compound  space group  system  functional  remark  result
TiNbRu₂  P4/mmm  -  PET-OMat-S (machine-learned potential)  -  average volume per atom 15.3 A^3/atom
Sn₄Se₃Te  P4mm  -  LDA  -  average volume per atom 27.1 A^3/atom
CoGe (cobalt monogermanide)  Pnma  -  RPBE  doubtful  mean density of states in a window of roughly ±0.4 eV centred on EF 0.765 states/eV per atom
VCrMo₂N₄  P3̄m1  -2.4% biaxial strain parallel to (0001)  PBE  doubtful  average volume per atom 8.9 A^3/atom